First-principles data

InGaZnO$_{4}$ in a low-density amorphous state at 5.53 g/cm³, O atom (bonded to 1 In, 1 Ga and 2 Zn at 1.88 to 2.37 Å), defect-free, melt-quenched sample 3 by DFT-r2SCAN (remark: such values missed their lab check; a learned potential made the glass; the sign means little, as η is near 1) -> ¹⁷O C_Q -3.86 MHz, asymmetry η$_{Q}$ of the quadrupole coupling tensor 0.97